Relaxed structures from a DFT study of the etch step (*Ge)2(*GeH)Ge(OH) + HF(g) + HF(g) → (*Ge)2(*GeH)GeF + HF(g) + H2O(g) (HF replacing OH, with a second HF as the proton's relay) on Ge(100)-(2×1), with one OH and one H on each dimer, and every OH on the same side of the row

They can include metastable forms, forms that only their symmetry keeps from distorting, and reference structures, such as a clean host or a free molecule. Many lattices were held, and may come from another functional. Learned potentials proposed many of the starting structures, and made any amorphous part.

A slab (2 F, 56 Ge, 26 H and 4 O atoms), relaxed in r2SCAN+rVV10 with the first 32 atoms held:
88
Lattice="11.3135 0 0 0 11.3135 0 0 0 27.5" pbc="T T F"
H 3.679 0.85 6.012
H 9.329 0.845 6
H 4.81 1.982 6.005
H 10.466 1.981 6.005
H 0.845 3.673 6
H 6.507 3.678 6.012
H 1.98 4.81 6.005
H 7.639 4.811 6.005
H 3.673 6.502 6
H 9.335 6.507 6.012
H 4.809 7.637 6.005
H 10.467 7.639 6.005
H 0.85 9.335 6.012
H 6.502 9.33 6
H 1.982 10.467 6.005
H 7.637 10.466 6.005
Ge 2.828 0 6.94
Ge 8.485 0 6.94
Ge 0 2.828 6.94
Ge 5.657 2.828 6.94
Ge 2.828 5.657 6.94
Ge 8.485 5.657 6.94
Ge 0 8.485 6.94
Ge 5.657 8.485 6.94
Ge 1.414 1.414 8.354
Ge 7.071 1.414 8.354
Ge 4.243 4.243 8.354
Ge 9.899 4.243 8.354
Ge 1.414 7.071 8.354
Ge 7.071 7.071 8.354
Ge 4.243 9.899 8.354
Ge 9.899 9.899 8.354
Ge 11.286 0.024 9.762
Ge 2.811 2.849 9.768
Ge 8.497 2.81 9.767
Ge 0.024 5.638 9.764
Ge 5.635 5.674 9.765
Ge 2.849 8.458 9.761
Ge 8.465 8.508 9.768
Ge 5.681 11.297 9.764
Ge 4.254 1.422 11.105
Ge 7.062 4.24 11.112
Ge 9.904 7.074 11.101
Ge 1.411 9.895 11.084
Ge 9.888 1.414 11.256
Ge 1.416 4.244 11.259
Ge 4.24 7.062 11.257
Ge 7.07 9.904 11.261
Ge 2.848 11.289 12.439
Ge 5.655 2.832 12.514
Ge 8.501 5.645 12.467
Ge 0.004 8.49 12.475
Ge 8.472 0.013 12.733
Ge 11.303 2.831 12.701
Ge 2.826 5.655 12.732
Ge 5.648 8.485 12.703
Ge 1.481 1.32 13.949
Ge 9.83 4.304 14.034
Ge 7.14 7.003 13.992
Ge 1.338 7.145 14.028
Ge 9.961 9.834 14.029
Ge 4.178 9.967 14.016
Ge 6.99 1.485 14.076
Ge 4.271 4.154 14.086
Ge 6.229 5.098 15.221
Ge 0.561 10.788 15.241
Ge 5.139 0.482 15.321
Ge 3.33 2.218 15.261
Ge 7.999 3.328 15.34
Ge 10.803 6.162 15.291
Ge 9.026 7.942 15.254
Ge 2.324 8.995 15.282
H 11.165 5.804 16.749
H 2.688 8.642 16.742
H 5.468 0.055 16.761
H 8.379 3.018 16.798
O 0.287 0.197 16.877
O 2.806 2.643 16.945
F 5.897 5.836 16.853
O 8.649 8.549 16.909
H 2.092 2.054 17.227
O 5.54 2.891 17.363
H 8.178 7.892 17.437
H 11.091 10.928 17.453
H 4.604 2.874 17.627
H 6.022 3.294 18.1
H 6.526 5.256 18.138
F 6.947 4.793 18.855

A slab (2 F, 56 Ge, 26 H and 4 O atoms), relaxed in r2SCAN+rVV10 with the first 32 atoms held:
88
Lattice="11.3135 0 0 0 11.3135 0 0 0 27.5" pbc="T T F"
H 3.679 0.85 6.012
H 9.329 0.845 6
H 4.81 1.982 6.005
H 10.466 1.981 6.005
H 0.845 3.673 6
H 6.507 3.678 6.012
H 1.98 4.81 6.005
H 7.639 4.811 6.005
H 3.673 6.502 6
H 9.335 6.507 6.012
H 4.809 7.637 6.005
H 10.467 7.639 6.005
H 0.85 9.335 6.012
H 6.502 9.33 6
H 1.982 10.467 6.005
H 7.637 10.466 6.005
Ge 2.828 0 6.94
Ge 8.485 0 6.94
Ge 0 2.828 6.94
Ge 5.657 2.828 6.94
Ge 2.828 5.657 6.94
Ge 8.485 5.657 6.94
Ge 0 8.485 6.94
Ge 5.657 8.485 6.94
Ge 1.414 1.414 8.354
Ge 7.071 1.414 8.354
Ge 4.243 4.243 8.354
Ge 9.899 4.243 8.354
Ge 1.414 7.071 8.354
Ge 7.071 7.071 8.354
Ge 4.243 9.899 8.354
Ge 9.899 9.899 8.354
Ge 11.294 0.023 9.767
Ge 2.807 2.847 9.767
Ge 8.515 2.81 9.764
Ge 0.016 5.632 9.76
Ge 5.635 5.681 9.764
Ge 2.847 8.478 9.769
Ge 8.463 8.504 9.767
Ge 5.672 11.285 9.762
Ge 4.229 1.396 11.098
Ge 7.091 4.258 11.092
Ge 9.901 7.068 11.098
Ge 1.422 9.918 11.116
Ge 9.905 1.417 11.263
Ge 1.406 4.24 11.256
Ge 4.246 7.083 11.256
Ge 7.061 9.891 11.261
Ge 5.697 2.792 12.42
Ge 2.824 0.015 12.526
Ge 8.483 5.677 12.494
Ge 0.022 8.467 12.46
Ge 0.004 2.831 12.738
Ge 2.812 5.676 12.693
Ge 5.646 8.487 12.744
Ge 8.485 11.304 12.7
Ge 4.309 4.14 13.902
Ge 7.006 1.464 14.017
Ge 9.83 4.326 14.031
Ge 1.344 7.142 14.047
Ge 9.975 9.814 13.975
Ge 1.47 1.363 14.105
Ge 7.146 7.03 14.074
Ge 4.157 9.96 14.066
Ge 6.194 5.046 15.141
Ge 5.167 0.493 15.306
Ge 3.44 2.318 15.255
Ge 7.989 3.31 15.282
Ge 10.806 6.163 15.316
Ge 9.066 7.976 15.302
Ge 2.296 9.001 15.327
Ge 0.499 10.756 15.284
F 5.244 8.004 16.498
H 5.258 7.077 16.735
H 5.546 0.171 16.767
H 8.292 2.988 16.76
H 11.185 5.789 16.764
H 2.612 8.64 16.79
O 3.306 3.143 16.875
O 5.607 5.51 16.877
O 8.816 8.667 16.937
O 11.29 11.218 16.942
H 4.931 4.883 17.182
H 10.611 10.603 17.255
H 2.901 2.583 17.548
H 8.418 7.992 17.51
H 6.94 5.852 17.649
F 7.827 6.15 17.876

A slab (2 F, 56 Ge, 26 H and 4 O atoms), relaxed in r2SCAN+rVV10 with the first 32 atoms held:
88
Lattice="11.3135 0 0 0 11.3135 0 0 0 27.5" pbc="T T F"
H 3.679 0.85 6.012
H 9.329 0.845 6
H 4.81 1.982 6.005
H 10.466 1.981 6.005
H 0.845 3.673 6
H 6.507 3.678 6.012
H 1.98 4.81 6.005
H 7.639 4.811 6.005
H 3.673 6.502 6
H 9.335 6.507 6.012
H 4.809 7.637 6.005
H 10.467 7.639 6.005
H 0.85 9.335 6.012
H 6.502 9.33 6
H 1.982 10.467 6.005
H 7.637 10.466 6.005
Ge 2.828 0 6.94
Ge 8.485 0 6.94
Ge 0 2.828 6.94
Ge 5.657 2.828 6.94
Ge 2.828 5.657 6.94
Ge 8.485 5.657 6.94
Ge 0 8.485 6.94
Ge 5.657 8.485 6.94
Ge 1.414 1.414 8.354
Ge 7.071 1.414 8.354
Ge 4.243 4.243 8.354
Ge 9.899 4.243 8.354
Ge 1.414 7.071 8.354
Ge 7.071 7.071 8.354
Ge 4.243 9.899 8.354
Ge 9.899 9.899 8.354
Ge 11.293 0.026 9.767
Ge 8.517 2.811 9.764
Ge 2.801 2.85 9.764
Ge 0.01 5.634 9.764
Ge 5.638 5.681 9.763
Ge 2.848 8.478 9.768
Ge 8.464 8.501 9.768
Ge 5.674 11.281 9.76
Ge 4.23 1.397 11.085
Ge 7.095 4.26 11.092
Ge 9.895 7.068 11.111
Ge 1.42 9.92 11.112
Ge 9.905 1.418 11.267
Ge 1.395 4.236 11.257
Ge 4.245 7.079 11.251
Ge 7.066 9.891 11.26
Ge 5.697 2.79 12.403
Ge 2.819 0.025 12.515
Ge 8.486 5.663 12.515
Ge 0.021 8.475 12.458
Ge 2.806 5.672 12.68
Ge 5.648 8.486 12.736
Ge 8.488 11.304 12.704
Ge 11.303 2.836 12.755
Ge 4.311 4.141 13.874
Ge 7.008 1.476 14.002
Ge 1.338 7.135 14.027
Ge 9.976 9.812 13.985
Ge 4.159 9.97 14.044
Ge 1.47 1.364 14.107
Ge 9.822 4.324 14.081
Ge 7.138 7.021 14.082
Ge 3.442 2.33 15.241
Ge 6.154 5.051 15.165
Ge 5.166 0.506 15.285
Ge 7.959 3.308 15.311
Ge 10.82 6.174 15.339
Ge 9.058 7.972 15.307
Ge 2.306 8.986 15.303
Ge 0.511 10.752 15.291
H 5.539 0.178 16.748
H 8.246 2.898 16.765
O 5.404 5.476 16.818
H 11.28 5.826 16.764
H 2.677 8.609 16.754
O 3.331 3.162 16.861
O 8.716 8.712 16.907
O 0.023 11.222 16.956
H 4.773 4.799 17.121
H 10.64 10.634 17.281
H 8.095 8.184 17.431
H 2.92 2.615 17.541
F 8.729 5.475 17.467
H 6.109 6.219 17.649
H 8.019 5.975 17.873
F 6.792 6.803 18.189

A slab (2 F, 56 Ge, 26 H and 4 O atoms), relaxed in r2SCAN+rVV10 with the first 32 atoms held:
88
Lattice="11.3135 0 0 0 11.3135 0 0 0 27.5" pbc="T T F"
H 3.679 0.85 6.012
H 9.329 0.845 6
H 4.81 1.982 6.005
H 10.466 1.981 6.005
H 0.845 3.673 6
H 6.507 3.678 6.012
H 1.98 4.81 6.005
H 7.639 4.811 6.005
H 3.673 6.502 6
H 9.335 6.507 6.012
H 4.809 7.637 6.005
H 10.467 7.639 6.005
H 0.85 9.335 6.012
H 6.502 9.33 6
H 1.982 10.467 6.005
H 7.637 10.466 6.005
Ge 2.828 0 6.94
Ge 8.485 0 6.94
Ge 0 2.828 6.94
Ge 5.657 2.828 6.94
Ge 2.828 5.657 6.94
Ge 8.485 5.657 6.94
Ge 0 8.485 6.94
Ge 5.657 8.485 6.94
Ge 1.414 1.414 8.354
Ge 7.071 1.414 8.354
Ge 4.243 4.243 8.354
Ge 9.899 4.243 8.354
Ge 1.414 7.071 8.354
Ge 7.071 7.071 8.354
Ge 4.243 9.899 8.354
Ge 9.899 9.899 8.354
Ge 11.294 0.024 9.764
Ge 2.802 2.849 9.766
Ge 8.517 2.816 9.765
Ge 0.006 5.633 9.766
Ge 5.639 5.681 9.763
Ge 2.854 8.476 9.766
Ge 8.464 8.502 9.769
Ge 5.672 11.28 9.762
Ge 4.228 1.395 11.091
Ge 7.096 4.265 11.099
Ge 9.883 7.06 11.115
Ge 1.425 9.916 11.104
Ge 9.905 1.419 11.261
Ge 1.394 4.234 11.256
Ge 4.255 7.083 11.254
Ge 7.063 9.888 11.263
Ge 5.706 2.784 12.404
Ge 0.033 8.458 12.439
Ge 2.81 0.023 12.519
Ge 8.461 5.679 12.541
Ge 2.816 5.669 12.671
Ge 8.487 11.308 12.697
Ge 11.301 2.831 12.752
Ge 5.656 8.483 12.755
Ge 4.325 4.142 13.862
Ge 9.988 9.809 13.941
Ge 7.013 1.476 14.019
Ge 1.355 7.13 14.022
Ge 4.157 9.974 14.046
Ge 1.453 1.353 14.118
Ge 9.819 4.323 14.067
Ge 7.127 7.031 14.155
Ge 3.43 2.335 15.221
Ge 6.133 5.036 15.222
Ge 5.158 0.512 15.291
Ge 7.966 3.321 15.317
Ge 10.831 6.166 15.315
Ge 9.107 7.989 15.3
Ge 2.308 8.985 15.304
Ge 0.493 10.729 15.293
H 5.522 0.187 16.757
H 8.281 2.95 16.78
O 3.297 3.203 16.826
H 11.252 5.817 16.755
H 2.678 8.597 16.752
O 5.334 5.232 16.892
O 8.948 8.746 16.924
O 11.238 11.124 16.947
H 4.595 4.589 16.968
H 10.54 10.498 17.199
H 2.971 2.654 17.549
H 8.79 8.033 17.564
F 8.624 6.102 17.672
H 6.088 5.182 17.997
H 7.904 5.711 18.209
F 6.737 5.158 18.806

A slab (2 F, 56 Ge, 26 H and 4 O atoms), relaxed in r2SCAN+rVV10 with the first 32 atoms held:
88
Lattice="11.3135 0 0 0 11.3135 0 0 0 27.5" pbc="T T F"
H 3.679 0.85 6.012
H 9.329 0.845 6
H 4.81 1.982 6.005
H 10.466 1.981 6.005
H 0.845 3.673 6
H 6.507 3.678 6.012
H 1.98 4.81 6.005
H 7.639 4.811 6.005
H 3.673 6.502 6
H 9.335 6.507 6.012
H 4.809 7.637 6.005
H 10.467 7.639 6.005
H 0.85 9.335 6.012
H 6.502 9.33 6
H 1.982 10.467 6.005
H 7.637 10.466 6.005
Ge 2.828 0 6.94
Ge 8.485 0 6.94
Ge 0 2.828 6.94
Ge 5.657 2.828 6.94
Ge 2.828 5.657 6.94
Ge 8.485 5.657 6.94
Ge 0 8.485 6.94
Ge 5.657 8.485 6.94
Ge 1.414 1.414 8.354
Ge 7.071 1.414 8.354
Ge 4.243 4.243 8.354
Ge 9.899 4.243 8.354
Ge 1.414 7.071 8.354
Ge 7.071 7.071 8.354
Ge 4.243 9.899 8.354
Ge 9.899 9.899 8.354
Ge 11.292 0.021 9.766
Ge 8.499 2.81 9.763
Ge 2.803 2.854 9.767
Ge 0.016 5.646 9.762
Ge 5.635 5.678 9.767
Ge 2.851 8.457 9.761
Ge 8.466 8.507 9.771
Ge 5.685 11.291 9.759
Ge 4.253 1.415 11.085
Ge 7.073 4.247 11.106
Ge 9.906 7.08 11.114
Ge 1.41 9.884 11.092
Ge 9.887 1.414 11.254
Ge 1.404 4.253 11.255
Ge 4.243 7.07 11.263
Ge 7.072 9.903 11.266
Ge 2.866 11.275 12.432
Ge 5.66 2.824 12.473
Ge 8.5 5.651 12.478
Ge 0.006 8.492 12.501
Ge 8.486 0.006 12.736
Ge 11.288 2.845 12.703
Ge 2.809 5.669 12.722
Ge 5.661 8.483 12.72
Ge 1.481 1.316 13.914
Ge 6.995 1.497 14.044
Ge 4.29 4.168 14.011
Ge 7.159 7.011 14.012
Ge 4.178 9.953 14.037
Ge 9.822 4.324 14.059
Ge 1.339 7.145 14.059
Ge 9.965 9.834 14.062
Ge 3.351 2.228 15.177
Ge 6.174 5.134 15.233
Ge 0.584 10.802 15.243
Ge 5.151 0.489 15.3
Ge 7.957 3.352 15.328
Ge 10.804 6.175 15.333
Ge 9.02 7.944 15.315
Ge 2.333 8.993 15.318
H 5.471 0.163 16.772
H 8.312 2.986 16.784
H 11.178 5.794 16.78
F 5.863 8.201 16.806
H 2.699 8.65 16.776
O 0.342 0.28 16.858
O 2.793 2.702 16.877
O 5.642 5.767 16.87
H 5.735 7.215 16.89
O 8.615 8.405 16.99
H 2.013 2.195 17.148
H 2.87 4.132 17.09
F 3.049 5.11 17.112
H 4.716 5.495 17.057
H 7.645 8.426 17.089
H 11.207 11.018 17.489

A slab (1 F, 56 Ge, 23 H and 3 O atoms), relaxed in r2SCAN+rVV10 with the first 32 atoms held:
83
Lattice="11.3135 0 0 0 11.3135 0 0 0 27.5" pbc="T T F"
H 3.679 0.85 6.012
H 9.329 0.845 6
H 4.81 1.982 6.005
H 10.466 1.981 6.005
H 0.845 3.673 6
H 6.507 3.678 6.012
H 1.98 4.81 6.005
H 7.639 4.811 6.005
H 3.673 6.502 6
H 9.335 6.507 6.012
H 4.809 7.637 6.005
H 10.467 7.639 6.005
H 0.85 9.335 6.012
H 6.502 9.33 6
H 1.982 10.467 6.005
H 7.637 10.466 6.005
Ge 2.828 0 6.94
Ge 8.485 0 6.94
Ge 0 2.828 6.94
Ge 5.657 2.828 6.94
Ge 2.828 5.657 6.94
Ge 8.485 5.657 6.94
Ge 0 8.485 6.94
Ge 5.657 8.485 6.94
Ge 1.414 1.414 8.354
Ge 7.071 1.414 8.354
Ge 4.243 4.243 8.354
Ge 9.899 4.243 8.354
Ge 1.414 7.071 8.354
Ge 7.071 7.071 8.354
Ge 4.243 9.899 8.354
Ge 9.899 9.899 8.354
Ge 11.29 0.022 9.764
Ge 8.497 2.81 9.769
Ge 2.808 2.851 9.766
Ge 0.024 5.639 9.763
Ge 5.635 5.677 9.766
Ge 2.848 8.459 9.764
Ge 8.466 8.506 9.765
Ge 5.681 11.297 9.762
Ge 4.252 1.422 11.099
Ge 7.062 4.242 11.114
Ge 9.907 7.077 11.101
Ge 1.412 9.894 11.094
Ge 9.892 1.412 11.257
Ge 1.415 4.247 11.259
Ge 4.241 7.064 11.262
Ge 7.072 9.902 11.255
Ge 2.854 11.291 12.444
Ge 5.644 2.835 12.505
Ge 8.504 5.649 12.465
Ge 0.002 8.491 12.486
Ge 8.478 0.002 12.727
Ge 11.309 2.829 12.703
Ge 2.826 5.655 12.733
Ge 5.654 8.489 12.707
Ge 1.502 1.333 13.954
Ge 6.987 1.48 14.043
Ge 9.837 4.309 14.031
Ge 7.156 7.013 13.993
Ge 1.338 7.142 14.035
Ge 9.966 9.838 14.047
Ge 4.177 9.968 14.027
Ge 4.28 4.165 14.082
Ge 6.234 5.115 15.221
Ge 0.574 10.8 15.242
Ge 5.136 0.503 15.313
Ge 3.327 2.254 15.296
Ge 7.986 3.328 15.296
Ge 10.804 6.161 15.304
Ge 9.028 7.945 15.276
Ge 2.322 8.994 15.292
H 5.507 0.117 16.761
H 8.329 3 16.764
H 11.17 5.794 16.759
H 2.687 8.642 16.751
O 0.295 0.197 16.883
O 2.768 2.682 16.945
F 5.928 5.651 16.88
O 8.619 8.511 16.936
H 2.067 2.072 17.218
H 8.026 7.893 17.382
H 11.12 10.915 17.465

A slab (1 F, 56 Ge, 23 H and 3 O atoms), relaxed in r2SCAN+rVV10 with the first 32 atoms held:
83
Lattice="11.3135 0 0 0 11.3135 0 0 0 27.5" pbc="T T F"
H 3.679 0.85 6.012
H 9.329 0.845 6
H 4.81 1.982 6.005
H 10.466 1.981 6.005
H 0.845 3.673 6
H 6.507 3.678 6.012
H 1.98 4.81 6.005
H 7.639 4.811 6.005
H 3.673 6.502 6
H 9.335 6.507 6.012
H 4.809 7.637 6.005
H 10.467 7.639 6.005
H 0.85 9.335 6.012
H 6.502 9.33 6
H 1.982 10.467 6.005
H 7.637 10.466 6.005
Ge 2.828 0 6.94
Ge 8.485 0 6.94
Ge 0 2.828 6.94
Ge 5.657 2.828 6.94
Ge 2.828 5.657 6.94
Ge 8.485 5.657 6.94
Ge 0 8.485 6.94
Ge 5.657 8.485 6.94
Ge 1.414 1.414 8.354
Ge 7.071 1.414 8.354
Ge 4.243 4.243 8.354
Ge 9.899 4.243 8.354
Ge 1.414 7.071 8.354
Ge 7.071 7.071 8.354
Ge 4.243 9.899 8.354
Ge 9.899 9.899 8.354
Ge 11.29 0.022 9.763
Ge 8.496 2.811 9.768
Ge 2.808 2.852 9.768
Ge 0.023 5.638 9.763
Ge 5.634 5.678 9.766
Ge 2.848 8.458 9.762
Ge 8.465 8.507 9.766
Ge 5.68 11.297 9.762
Ge 4.25 1.421 11.101
Ge 7.059 4.242 11.113
Ge 9.904 7.074 11.1
Ge 1.412 9.892 11.09
Ge 9.89 1.414 11.254
Ge 1.414 4.247 11.26
Ge 4.238 7.065 11.262
Ge 7.069 9.902 11.256
Ge 2.849 11.291 12.445
Ge 5.644 2.835 12.506
Ge 8.499 5.647 12.466
Ge 0.004 8.486 12.478
Ge 8.476 0.005 12.723
Ge 11.308 2.829 12.704
Ge 2.824 5.656 12.736
Ge 5.65 8.488 12.708
Ge 1.496 1.332 13.959
Ge 6.988 1.481 14.045
Ge 9.835 4.311 14.032
Ge 7.146 7.007 13.996
Ge 1.337 7.145 14.037
Ge 9.966 9.836 14.028
Ge 4.174 9.968 14.029
Ge 4.279 4.161 14.084
Ge 6.231 5.108 15.233
Ge 0.56 10.797 15.241
Ge 5.136 0.502 15.313
Ge 3.327 2.251 15.296
Ge 7.991 3.324 15.304
Ge 10.797 6.168 15.302
Ge 9.022 7.951 15.259
Ge 2.317 8.998 15.296
H 5.507 0.115 16.76
H 8.341 2.988 16.768
H 11.162 5.803 16.757
H 2.682 8.645 16.753
O 0.254 0.187 16.878
O 2.775 2.685 16.947
F 5.92 5.646 16.89
O 8.62 8.548 16.912
H 2.07 2.083 17.225
H 8.072 7.915 17.393
H 11.062 10.903 17.443
